| Compound | Symmetry | Theory | Result |
|---|---|---|---|
| orthorhombic Ba2Pd3Zn5 | No. 72 | DFT (r2SCAN) | plasma energy ħω_p 3.64 eV; vF,rms 5.21 ×10⁵ m/s; product of resistivity and mean free path 21.0 ×10⁻¹⁶ Ω m²; minimum plasma frequency 3.37 eV; largest principal value of ωp 3.88 eV; product of bulk resistivity and mean free path (ρ0λ) along the optimal axis 19.6 ×10⁻¹⁶ Ω m² |
| rhombohedral Y2Pt6P | No. 166 | DFT (r2SCAN) | plasma energy ħω_p 4.50 eV; vF,rms 6.95 ×10⁵ m/s; product of resistivity and mean free path 17.8 ×10⁻¹⁶ Ω m²; minimum plasma frequency 3.93 eV; largest principal value of ωp 5.47 eV; product of bulk resistivity and mean free path (ρ0λ) along the optimal axis 12.7 ×10⁻¹⁶ Ω m² |
| monoclinic ScHf3Ge4 | No. 6 | DFT (r2SCAN) | plasma energy ħω_p 3.44 eV; vF,rms 4.40 ×10⁵ m/s; product of resistivity and mean free path 19.4 ×10⁻¹⁶ Ω m²; minimum plasma frequency 2.66 eV; largest principal value of ωp 4.40 eV; product of bulk resistivity and mean free path (ρ0λ) along the optimal axis 11.9 ×10⁻¹⁶ Ω m² |
| cubic Sr2LaPtO6 | No. 225 | DFT (r2SCAN) | plasma energy ħω_p 1.86 eV; vF,rms 2.36 ×10⁵ m/s; product of resistivity and mean free path 35.0 ×10⁻¹⁶ Ω m²; spin polarisation of the current -99 % |
| orthorhombic Y4AlSe2 | No. 63 | r2SCAN+rVV10 | plasma energy ħω_p 2.15 eV; vF,rms 2.70 ×10⁵ m/s; product of resistivity and mean free path 30.9 ×10⁻¹⁶ Ω m²; minimum plasma frequency 1.59 eV; largest principal value of ωp 2.57 eV; product of bulk resistivity and mean free path (ρ0λ) along the optimal axis 22.6 ×10⁻¹⁶ Ω m² |
| tetragonal CuSnSb2 | No. 122 | r2SCAN+rVV10 | plasma energy ħω_p 4.24 eV; vF,rms 6.11 ×10⁵ m/s; product of resistivity and mean free path 18.6 ×10⁻¹⁶ Ω m²; minimum plasma frequency 4.22 eV; largest principal value of ωp 4.29 eV; product of bulk resistivity and mean free path (ρ0λ) along the optimal axis 18.6 ×10⁻¹⁶ Ω m² |
| hexagonal AcAl2 | No. 191 | DFT (r2SCAN) | plasma energy ħω_p 3.78 eV; vF,rms 5.35 ×10⁵ m/s; product of resistivity and mean free path 19.3 ×10⁻¹⁶ Ω m²; minimum plasma frequency 3.30 eV; largest principal value of ωp 4.00 eV; product of bulk resistivity and mean free path (ρ0λ) along the optimal axis 17.3 ×10⁻¹⁶ Ω m² |
| orthorhombic Ca5Bi2Sb2 | No. 64 | r2SCAN+rVV10 | plasma energy ħω_p 0.89 eV; vF,rms 1.99 ×10⁵ m/s; product of resistivity and mean free path 147 ×10⁻¹⁶ Ω m²; minimum plasma frequency 0.38 eV; largest principal value of ωp 1.12 eV; product of bulk resistivity and mean free path (ρ0λ) along the optimal axis 97.6 ×10⁻¹⁶ Ω m² |
| monoclinic Y6GeC2Se3 | No. 12 | DFT (r2SCAN) | plasma energy ħω_p 1.57 eV; vF,rms 4.80 ×10⁵ m/s; product of resistivity and mean free path 98.7 ×10⁻¹⁶ Ω m²; minimum plasma frequency 1.35 eV; largest principal value of ωp 1.81 eV; product of bulk resistivity and mean free path (ρ0λ) along the optimal axis 73.5 ×10⁻¹⁶ Ω m² |
| cubic Ru3Sn7 | No. 229 | DFT (r2SCAN) | plasma energy ħω_p 2.80 eV; vF,rms 3.78 ×10⁵ m/s; product of resistivity and mean free path 26.1 ×10⁻¹⁶ Ω m² |
| orthorhombic In2Ga7Sn | No. 65 | DFT (r2SCAN) | plasma energy ħω_p 6.96 eV; vF,rms 10.2 ×10⁵ m/s; product of resistivity and mean free path 11.0 ×10⁻¹⁶ Ω m²; minimum plasma frequency 5.88 eV; largest principal value of ωp 8.09 eV; product of bulk resistivity and mean free path (ρ0λ) along the optimal axis 8.58 ×10⁻¹⁶ Ω m² |
| hexagonal Y6AuBi2 | No. 189 | r2SCAN+rVV10 | plasma energy ħω_p 2.16 eV; vF,rms 2.92 ×10⁵ m/s; product of resistivity and mean free path 33.6 ×10⁻¹⁶ Ω m²; minimum plasma frequency 1.36 eV; largest principal value of ωp 3.22 eV; product of bulk resistivity and mean free path (ρ0λ) along the optimal axis 16.0 ×10⁻¹⁶ Ω m² |
| tetragonal YMg8Ni4 | No. 139 | DFT (r2SCAN) | plasma energy ħω_p 3.78 eV; vF,rms 4.29 ×10⁵ m/s; product of resistivity and mean free path 15.9 ×10⁻¹⁶ Ω m²; minimum plasma frequency 3.29 eV; largest principal value of ωp 4.01 eV; product of bulk resistivity and mean free path (ρ0λ) along the optimal axis 14.6 ×10⁻¹⁶ Ω m² |
| triclinic AgI2Br4 | No. 1 | r2SCAN+rVV10 | plasma energy ħω_p 1.99 eV; vF,rms 4.30 ×10⁵ m/s; product of resistivity and mean free path 55.3 ×10⁻¹⁶ Ω m²; minimum plasma frequency 0.37 eV; largest principal value of ωp 3.20 eV; product of bulk resistivity and mean free path (ρ0λ) along the optimal axis 21.8 ×10⁻¹⁶ Ω m² |
| orthorhombic Er4Ni13C4 | No. 65 | DFT (r2SCAN) | plasma energy ħω_p 2.05 eV; vF,rms 2.03 ×10⁵ m/s; product of resistivity and mean free path 26.4 ×10⁻¹⁶ Ω m²; minimum plasma frequency 1.83 eV; largest principal value of ωp 2.17 eV; product of bulk resistivity and mean free path (ρ0λ) along the optimal axis 24.4 ×10⁻¹⁶ Ω m² |
| Ag4SF3 | P2/c | DFT (r2SCAN) | plasma energy ħω_p 1.60 eV; vF,rms 1.83 ×10⁵ m/s; product of resistivity and mean free path 37.7 ×10⁻¹⁶ Ω m²; minimum plasma frequency 1.04 eV; largest principal value of ωp 2.26 eV; product of bulk resistivity and mean free path (ρ0λ) along the optimal axis 20.8 ×10⁻¹⁶ Ω m² |
| Ca6Ag3Si5 | Cm | DFT (r2SCAN) | plasma energy ħω_p 2.14 eV; vF,rms 3.14 ×10⁵ m/s; product of resistivity and mean free path 40.0 ×10⁻¹⁶ Ω m²; minimum plasma frequency 0.75 eV; largest principal value of ωp 3.10 eV; product of bulk resistivity and mean free path (ρ0λ) along the optimal axis 20.3 ×10⁻¹⁶ Ω m² |
| ScCo4In | F-43m | DFT (r2SCAN) | plasma energy ħω_p 4.03 eV; vF,rms 2.83 ×10⁵ m/s; product of resistivity and mean free path 9.88 ×10⁻¹⁶ Ω m²; spin polarisation of the current 22 % |
| tetragonal Sc3InAl2 | No. 123 | DFT (r2SCAN) | plasma energy ħω_p 3.12 eV; vF,rms 3.91 ×10⁵ m/s; product of resistivity and mean free path 22.3 ×10⁻¹⁶ Ω m²; minimum plasma frequency 1.66 eV; largest principal value of ωp 3.64 eV; product of bulk resistivity and mean free path (ρ0λ) along the optimal axis 17.0 ×10⁻¹⁶ Ω m² |
| Ca2Pd2Ge3 | Cmcm | DFT (r2SCAN) | plasma energy ħω_p 3.02 eV; vF,rms 4.78 ×10⁵ m/s; product of resistivity and mean free path 27.4 ×10⁻¹⁶ Ω m²; minimum plasma frequency 2.07 eV; largest principal value of ωp 3.88 eV; product of bulk resistivity and mean free path (ρ0λ) along the optimal axis 17.9 ×10⁻¹⁶ Ω m² |
| hexagonal Sc10Ga3Ge3 | No. 189 | DFT (r2SCAN) | plasma energy ħω_p 1.18 eV; vF,rms 1.54 ×10⁵ m/s; product of resistivity and mean free path 58.9 ×10⁻¹⁶ Ω m²; minimum plasma frequency 1.07 eV; largest principal value of ωp 1.24 eV; product of bulk resistivity and mean free path (ρ0λ) along the optimal axis 54.4 ×10⁻¹⁶ Ω m² |
| Cr2FeZnN | P4/mmm | DFT (r2SCAN) | plasma energy ħω_p 2.64 eV; vF,rms 2.51 ×10⁵ m/s; product of resistivity and mean free path 18.6 ×10⁻¹⁶ Ω m²; minimum plasma frequency 0.66 eV; largest principal value of ωp 3.20 eV; product of bulk resistivity and mean free path (ρ0λ) along the optimal axis 12.7 ×10⁻¹⁶ Ω m² |
| cubic CaScIn2 | No. 225 | DFT (r2SCAN) | plasma energy ħω_p 4.48 eV; vF,rms 6.16 ×10⁵ m/s; product of resistivity and mean free path 15.8 ×10⁻¹⁶ Ω m² |
| tetragonal VIr3Al2 | No. 123 | DFT (r2SCAN) | plasma energy ħω_p 4.56 eV; vF,rms 6.37 ×10⁵ m/s; product of resistivity and mean free path 16.4 ×10⁻¹⁶ Ω m²; minimum plasma frequency 4.24 eV; largest principal value of ωp 5.16 eV; product of bulk resistivity and mean free path (ρ0λ) along the optimal axis 13.4 ×10⁻¹⁶ Ω m² |
| cubic Mn3Sn | No. 223 | DFT (r2SCAN) | plasma energy ħω_p 3.48 eV; vF,rms 3.49 ×10⁵ m/s; product of resistivity and mean free path 16.9 ×10⁻¹⁶ Ω m²; spin polarisation of the current 15 % |
| tetragonal Ni9Ga2As | No. 123 | DFT (r2SCAN) | plasma energy ħω_p 1.92 eV; vF,rms 1.86 ×10⁵ m/s; product of resistivity and mean free path 28.8 ×10⁻¹⁶ Ω m²; minimum plasma frequency 0.92 eV; largest principal value of ωp 2.26 eV; product of bulk resistivity and mean free path (ρ0λ) along the optimal axis 20.5 ×10⁻¹⁶ Ω m² |
| orthorhombic Na3Ba7Pd2 | No. 65 | DFT (r2SCAN) | plasma energy ħω_p 2.15 eV; vF,rms 3.47 ×10⁵ m/s; product of resistivity and mean free path 40.0 ×10⁻¹⁶ Ω m²; minimum plasma frequency 1.86 eV; largest principal value of ωp 2.37 eV; product of bulk resistivity and mean free path (ρ0λ) along the optimal axis 32.6 ×10⁻¹⁶ Ω m² |
| tetragonal SrRhIrSn2 | No. 129 | DFT (r2SCAN) | plasma energy ħω_p 3.73 eV; vF,rms 5.04 ×10⁵ m/s; product of resistivity and mean free path 18.7 ×10⁻¹⁶ Ω m²; minimum plasma frequency 2.25 eV; largest principal value of ωp 4.29 eV; product of bulk resistivity and mean free path (ρ0λ) along the optimal axis 14.2 ×10⁻¹⁶ Ω m² |
| monoclinic Sc2Nb2C3 | No. 12 | DFT (r2SCAN) | plasma energy ħω_p 3.61 eV; vF,rms 4.57 ×10⁵ m/s; product of resistivity and mean free path 18.2 ×10⁻¹⁶ Ω m²; minimum plasma frequency 2.68 eV; largest principal value of ωp 4.15 eV; product of bulk resistivity and mean free path (ρ0λ) along the optimal axis 13.8 ×10⁻¹⁶ Ω m² |
| monoclinic Mg8PdZn3 | No. 3 | DFT (r2SCAN) | plasma energy ħω_p 4.16 eV; vF,rms 6.07 ×10⁵ m/s; product of resistivity and mean free path 19.2 ×10⁻¹⁶ Ω m²; minimum plasma frequency 3.12 eV; largest principal value of ωp 4.71 eV; product of bulk resistivity and mean free path (ρ0λ) along the optimal axis 15.7 ×10⁻¹⁶ Ω m² |
| Ag2TeSe2 | C2/m | r2SCAN+rVV10 | plasma energy ħω_p 3.17 eV; vF,rms 6.61 ×10⁵ m/s; product of resistivity and mean free path 34.3 ×10⁻¹⁶ Ω m²; minimum plasma frequency 1.92 eV; largest principal value of ωp 3.84 eV; product of bulk resistivity and mean free path (ρ0λ) along the optimal axis 25.7 ×10⁻¹⁶ Ω m² |
| tetragonal Pd6CuAs | No. 139 | DFT (r2SCAN) | plasma energy ħω_p 4.10 eV; vF,rms 4.14 ×10⁵ m/s; product of resistivity and mean free path 13.6 ×10⁻¹⁶ Ω m²; minimum plasma frequency 3.87 eV; largest principal value of ωp 4.21 eV; product of bulk resistivity and mean free path (ρ0λ) along the optimal axis 12.1 ×10⁻¹⁶ Ω m² |